## PdSnS in P2₁3, #198
r2SCAN+rVV10 results
magnetization M: 0.00 μ_B/atom

## ScTi₂N₂(011̄5) slab in R3̄m, #166
RPBE results
remark: on (01−15), with the saddle 1.73 eV below the gas
dissociative adsorption barrier of gas-phase N₂ (RPBE): 0.00 eV

## YIrCu in Imma, #74
r2SCAN+rVV10 results
modulus of rigidity (G): 58 GPa
modulus of elasticity: 154 GPa

## Mg3BiSb in P3m1
HSE06 hybrid DFT results
computed band gap: 0.44 eV

## W2Mo in Fmmm
r2SCAN meta-GGA results
calculated density: 16.22 g/cm³
energy relative to competing phases: 6 meV/atom
cohesive energy: 7.19 eV per atom
DOS at EF: 0.42 per eV per atom

## Ti₃BiTe(001) slab in P2₁/m, #11
r2SCAN meta-GGA results
E_surf: 0.41 J m-2

## Na4ThMo4O16 in I41/a
HSE06 hybrid DFT results
computed smallest direct band-gap energy Eg,dir: 5.42 eV

## In₂AlAs₃(116) slab in I4̄m2, #119
r2SCAN meta-GGA results
E_surf: 0.64 J m-2

## Ba2LaAg5Se6 in C2/m
r2SCAN+rVV10 results
magnetization M: 0.00 μ_B/atom

## ZnAl₂GeN₄ in Pmn2₁, #31
HSE06 hybrid DFT results
computed smallest direct band-gap energy Eg,dir: 4.42 eV

## CrIn₃Al₈Sb₁₂ in P1, #1
r2SCAN+rVV10 results
average volume per atom: 30.4 Å³/atom

## iron distannide in Fddd, #70
r2SCAN meta-GGA results
ΔHf: 0.16 eV per atom

## Zn₃BeO₄ in I4̄2m, #121
r2SCAN+rVV10 results
calculated density: 5.44 g/cm³
energy relative to competing phases: 35 meV/atom
cohesive energy: 4.49 eV per atom

## Sr₃Ga₄O₉ in P1̄, #2, Nᵢ center
the study of a defect (r2SCAN, against HSE06's band edges) results
defect formation energy at mid-gap under the most favorable growth conditions: 4.17 eV
ΔEf of the interstitial (EF at mid-gap, μ of the pure element): 3.14 eV

## MgNiIn₄(010) slab in Cmcm, #63, non-spin-polarized
r2SCAN meta-GGA results
E_surf: 0.63 J m-2

## CaPd₂Cu₃(112̄0) slab in P6/mmm, #191
r2SCAN meta-GGA results
E_surf: 1.42 J m-2